Simulation summary

Q: What does r2SCAN+U and HSE06 give for CoO (R-3m)?
A: The static ε_r is 13.7.
Measurements on CoO (rock salt, Fm-3m) find a static permittivity of 13 (298 K, independent of frequency).

Task: estimate the r2SCAN result for BaMg2S3 (No. 71).
Answer: static ε_r 14.4

Q: What does r2SCAN and HSE06 give for spinel Co3Se4 (No. 227)?
A: The static ε_r is 14.7.

Q: What does r2SCAN give for Cs2NaO4V (No. 11)?
A: The static ε_r is 8.0.

Task: estimate the r2SCAN result for O9Rb2Ti4 (No. 12).
Answer: static ε_r 18.6

Task: estimate the r2SCAN result for SrBiO3 (R-3).
Answer: static ε_r 41.7

Task: estimate the r2SCAN result for double half-Heusler InNi2SbTi2.
Answer: static ε_r 30.4

Task: estimate the r2SCAN result for C4K3N4O2Tc (No. 2).
Answer: static ε_r 5.2

Q: What does r2SCAN and r2SCAN+rVV10 give for claudetite I (As2O3)?
A: The static ε_r is 7.3.
Measurements on As2O3 (senarmontite type, Fd-3m) find a static permittivity of 3.3.

Q: What does r2SCAN and r2SCAN+rVV10 give for lecontite (NH4NaSO4·2H2O)?
A: The static ε_r is 4.9.

Q: What does r2SCAN and r2SCAN+rVV10 give for HgSe4SnTl2 (No. 121)?
A: The static ε_r is 26.7.

Task: estimate the r2SCAN result for Be3BrLi4O12P3 sodalite.
Answer: static ε_r 5.1

Q: What does r2SCAN give for AgBSe2 (No. 122)?
A: The static ε_r is 10.3.

Task: estimate the r2SCAN result for spinel CdIn2O4 (Fd-3m).
Answer: static ε_r 10.3

Q: What does r2SCAN and r2SCAN+rVV10 give for Bi2Te2Se (P21/m)?
A: The static ε_r is 101.0.

Q: What does r2SCAN give for O-form O5P2?
A: The static ε_r is 4.7.

Task: estimate the r2SCAN result for ordered Na1.5Li1.5InF6 (No. 230).
Answer: static ε_r 5.8

Task: estimate the r2SCAN+U and HSE06 result for AsCoO6Sr (No. 149).
Answer: static ε_r 13.7

Task: estimate the r2SCAN and r2SCAN+rVV10 result for AgBiS3Sr (No. 11).
Answer: static ε_r 37.5

Task: estimate the r2SCAN result for Cd3P3Pr (No. 194).
Answer: static ε_r 28.2

Task: estimate the r2SCAN and r2SCAN+rVV10 result for B2H11LiN2 (No. 14).
Answer: static ε_r 4.4

Q: What does r2SCAN give for Cu2MgIn2S5 (Cm)?
A: The static ε_r is 10.2.

Task: estimate the r2SCAN result for DyLiO2 (No. 62).
Answer: static ε_r 14.3

Q: What does r2SCAN and r2SCAN+rVV10 give for MgCd4S5 (I-4)?
A: The static ε_r is 8.2.

Q: What does r2SCAN give for La2O7Si2 (No. 1)?
A: The static ε_r is 13.3.

Q: What does r2SCAN+U and HSE06 give for gamma-Fe2O6W?
A: The static ε_r is 40.2.

Q: What does r2SCAN give for LiNbO2 (No. 160)?
A: The static ε_r is 14.8.

Q: What does r2SCAN give for β-BH4K?
A: The static ε_r is 4.5.

Q: What does r2SCAN and HSE06 give for pyrochlore Gd2Hf2O7?
A: The static ε_r is 35.0.

Q: What does r2SCAN+U and HSE06 give for Mn2ZrWO8 (Cmmm)?
A: The static ε_r is 28.7.

Task: estimate the r2SCAN result for NaY(PO4)F (C2/m).
Answer: static ε_r 10.0

Task: estimate the r2SCAN result for CsF5PdRb2 (No. 127).
Answer: static ε_r 8.8